DFT results

LiBa6Sc (P-6m2) was studied in GGA-PBE, where its energy of formation equals 0.20 eV/atom.

orthorhombic CaPbSn2O6 (Amm2) (under an applied pressure of 8 GPa) was studied in GGA-PBE, where its hole mass (harmonic mean over directions) equals 1.226 m_e.

tetragonal LaNi2P2 (I4/mmm) was studied in r2SCAN meta-GGA, where its density of states within about 0.2 eV of the Fermi level equals 0.392 states/eV per atom.

Within r2SCAN meta-GGA, Cs2MoCdF6 (Fm-3m) (remark: doubtful) is found to have a bulk modulus of 43 GPa.

Within vdW-DF-C09, L10 PtPd (P4/mmm) (biaxially strained by -0.5% in the (001) plane) is found to have a volume of 14.8 Å³/atom.

trigonal Cd3SeTe2 (P3m1) (under an applied pressure of 3 GPa) was studied in DFT-LDA, where its lattice constant a equals 4.373 Å, its lattice constant c equals 10.69 Å, its density equals 6.297 g/cm³, its mean distance to the nearest neighbour equals 2.648 Å, its shortest distance from Te to its first shell of neighbours equals 2.710 Å and its longest distance from Te to its first shell of neighbours equals 2.736 Å.

TiTaWCo9 (P3m1) was studied in PET-OMat-S (machine-learned potential), where its lowest optical phonon at the zone centre (negative if imaginary) equals 100.4 cm⁻¹.

orthorhombic CoIrAl2 (Pmma) was studied in GGA-PBEsol, where its density equals 9.911 g/cm³, its mean distance to the nearest neighbour equals 2.497 Å, its lattice constant a equals 5.109 Å, its lattice constant b equals 3.934 Å, its lattice constant c equals 5.087 Å and its mean distance from the Ir site to its 11 nearest neighbours equals 2.638 Å.

Within PET-MAD-S 1.6 (machine-learned potential), WMoO6 (Imma) (-1.5% biaxial strain in the (001) plane) is found to have an energy relative to the unstrained cell of 7.130 meV/atom and a mean in-plane stress, positive in tension of -5.359 GPa.

Within PET-OMat-S (machine-learned potential), rhombohedral Co2AgCu2 (R-3m) (biaxially strained by -1.2% in the (0001) plane) is found to have a volume of 12.6 Å³/atom.

Within PET-OMat-S (machine-learned potential), cubic AlGe2TaO6 (Fm-3m) (under an applied pressure of 4 GPa) is found to have a volume of 11.3 Å³/atom.

monoclinic Ga6Se7 (P21/m) (under an applied pressure of 4 GPa) was studied in GGA-PBEsol, where its volume equals 19.7 Å³/atom.